First-principles data

Within GGA-PBEsol, the (010) surface of Hg3Zn2SeTe4 [Imm2] (4.4 Å film) is found to have a valence band maximum below the vacuum level of 4.97 eV.